Computed values

crystal	case	method	remark	result
β-Si3N4(0001) with 6.0 × 10¹⁴ Si-H and 6.0 × 10¹⁴ NH cm⁻²	etch step (*N)2(*NH)SiH + HCl(g) → (*N)2SiHCl···*NH2 (HCl adding across the Si-N back bond (to *NH)), 1.50 nm² surface cell	RPBE//r²SCAN+rVV10	not checked against measurements	adsorption energy E_ads before reaction (negative = exothermic) 0.05 eV
Ge(111), with one H on each top Ge atom	etch step (*Ge)2Ge(OH)2 + HF(g) → (*Ge)GeF(OH)2 + *GeH (HF breaking the Ge-Ge back bond; once the site has reacted with 1 H2O), 1.25 nm² cell	HSE06-D3(BJ)//r²SCAN+rVV10	not checked against measurements	adsorption energy E_ads before reaction (negative = exothermic) -0.58 eV; reaction energy from separated reactants to product 0.04 eV; reaction energy E_rxn of product formation at the best site located, referenced to infinitely separated reactants -0.02 eV
H-terminated Si(100)-(2×1) (one H per dimer atom)	etch step (*Si)2(*SiH)Si• + CH3F(g) → (*Si)2(*SiH)SiF + CH3(g) (the dangling bond taking F from CH3F), 1.18 nm² surface cell	HSE06-D3(BJ)//r²SCAN+rVV10	not checked against measurements	adsorption energy E_ads before reaction (negative = exothermic) -0.20 eV; overall reaction energy (isolated reactants to isolated products) -0.80 eV; relative energy of the adsorbed product state (separated reactants = 0) -0.95 eV; energy required to desorb the volatile reaction product 0.15 eV
(101)-oriented alpha-cristobalite SiO2 with a silanol number of 4.9 OH/nm2 (all single silanols)	reaction O-SiCl3* + OH → O-SiCl2(OH)* + Cl (ligand's substitution by a radical; following O-H* + SiCl4 → O-SiCl3* + HCl; the grafted Si is bonded to one O of the surface), 1.63 nm² supercell	rev-vdW-DF2//r²SCAN+rVV10	not checked against measurements	adsorption energy E_ads of the reactant (negative = exothermic) -0.20 eV; overall reaction energy ΔE (isolated reactants → isolated products) -0.96 eV; ΔE_rxn (separated reactants → separated products, best site found) -1.21 eV; relative energy of the adsorbed product state before desorption (separated reactants = 0) -1.43 eV; energy cost of releasing the product molecule from the surface into the gas phase 0.47 eV
H-terminated GaN(0001) apart from the reaction site	reaction NH3(g) + CH3* → NH2* + CH4(g) (exchange with a surface group; the molecule's H atom bonds to the surface group's C atom, and the rest of the molecule stays on the surface) at a surface Al atom next to Ga, H adatoms at 0.75 per surface atom, one of them on an adjacent Ga, 1.05 nm² cell	ωB97M-V//r²SCAN+rVV10	not checked against measurements	E_ads before reaction (negative = bound) -2.02 eV; reaction energy ΔE, separated reactants → separated products -1.07 eV; energy change from separated reactants to products still adsorbed on the surface -1.42 eV; E_des (product) 0.36 eV
hydroxylated m-HfO2(-111) with 2.3 terminal and 2.3 bridging OH groups per nm²	reaction O-Co(C5H5)* + H2O → O-Co(OH)* + CpH (co-reactant's ligand exchange; following O-H* + CoCp2 → O-Co(C5H5)* + CpH; the grafted Co is bonded to two O of the surface), 1.31 nm² surface cell	rev-vdW-DF2//r²SCAN+rVV10	not checked against measurements	E_ads before reaction (negative = bound) -1.18 eV; reaction energy ΔE, separated reactants → separated products 0.97 eV; energy change from separated reactants to products still adsorbed on the surface -0.68 eV; E_des (product) 1.66 eV
hydroxylated monoclinic ZrO2(-111), with 4.5 bridging OH per nm²	reaction O-Ti(OiPr)3* + H2O → O-Ti(OH)(OiPr)2* + iPrOH (co-reactant's ligand exchange; following O-H* + Ti(OiPr)4 → O-Ti(OiPr)3* + iPrOH; the grafted Ti is bonded to two O of the surface), 1.33 nm² cell	HSE06-D3(BJ)//r²SCAN+rVV10	not checked against measurements	adsorption energy E_ads of the reactant (negative = exothermic) -0.59 eV; overall reaction energy ΔE (isolated reactants → isolated products) 0.31 eV; ΔE_rxn (separated reactants → separated products, best site found) 0.24 eV; relative energy of the adsorbed product state before desorption (separated reactants = 0) 0.15 eV; energy cost of releasing the product molecule from the surface into the gas phase 0.16 eV
4H-SiC(000-1), with one H on each top C atom	etch step (*Si)3CH + HCl(g) → (*Si)3CCl + H2(g) (HCl replacing H), 0.98 nm² cell	RPBE//r²SCAN+rVV10	not checked against measurements; on the hexagonally stacked one of this polytype's two terraces	adsorption energy E_ads before reaction (negative = exothermic) 0.07 eV; overall reaction energy (isolated reactants to isolated products) 0.96 eV; relative energy of the adsorbed product state (separated reactants = 0) 0.97 eV; energy required to desorb the volatile reaction product -0.02 eV